- cubic YFeF$_{6}$(001) surface (Fm$\bar{3}$m, #225), t$_{film}$ = 4.1 Å: HISS calculated band-gap energy 5.43 eV